Calculated properties

With GGA-PBEsol, we obtain for AlIn$_{2}$PSb$_{2}$ in I$\bar{4}$m2, #119 (lattice parameters set to In$_{2}$AlAsSb$_{2}$ values) an elastic constant C44 of 32.83 GPa, a Poisson's ratio (Hill average) of 0.257, a longitudinal speed of sound in a polycrystal of 4.057 km/s, a transverse speed of sound in a polycrystal of 2.321 km/s and an elastic Debye temperature of 245.4 K.
With PET-OMat-S (machine-learned potential), we obtain for LuGdTe2 in R-3m an elastic constant C44 of 46.77 GPa, a Poisson's ratio (Hill average) of 0.344, a longitudinal speed of sound in a polycrystal of 3.197 km/s, a transverse speed of sound in a polycrystal of 1.561 km/s and an elastic Debye temperature of 169.7 K.